1. Mg2Pd3Sn3 (P63/mcm), (11-20) surface, 7.9 Å film: BEEF-vdW (remark: doubtful: it includes the strain energy of another functional's geometry) surface energy 0.94 J/m²
2. Mg5Zn (P4/mmm), (110) surface, 8.9 Å film: DFT (LDA) work function 3.88 eV
3. PdAu8, (110) film, about 12 Å thick ({100} on the underlying cubic axes), with Cu for the outermost Au: hybrid DFT (HSE06) (remark: doubtful) work function 4.11 eV
4. ThPbBr6 (P-31c): DFT (r2SCAN) hole mass (harmonic mean over directions) 0.674 m_e, highest zone-centre vibration of the computed cell 206.5 cm⁻¹
5. Y3Ru3Ga8 (C2/m): optB88-vdW density of states within about 0.4 eV of the Fermi level 0.528 states/eV per atom
6. SnGeSi4 (I-4m2), (100) surface, 6.0 Å film, hydrogen-capped: DFT (r2SCAN) electron affinity 3.37 eV
7. CsZnBr3 (C2/m), (001) surface, 5.8 Å film: hybrid DFT (HSE06) mean distance to the nearest neighbour 2.651 Å, distance between the film's outermost nuclei 2.905 Å, shortest distance between two atoms 2.371 Å
8. Sc4InSnC2 (P-6m2), (11-20) surface, 8.3 Å film: AM05 work function 2.67 eV
9. IrIn2 (Fm-3m), (110) surface, 8.9 Å film: DFT (r2SCAN) work function 4.35 eV
10. MnRh5Se8 (I-4m2), neutral rhodium-site vacancy (V_Rh) (6-fold site), 28-atom cell: DFT (PBEsol) mean outward shift of the defect site's first shell of neighbours 0.007 Å, largest shift of a host atom 0.108 Å
11. beta-InSe, niobium substituting for indium (Nb_In), 1 in 16: rVV10 (remark: doubtful: the moment doesn't fit the electron count, so bands are partly filled on this k-mesh) net spin moment of the cell 1.778 μB, largest spin moment on one atom 1.012 μB
12. BiInSb2Te6 (Pm), freestanding sheet, 2 layers: rev-vdW-DF2 (remark: doubtful) ionization potential 5.11 eV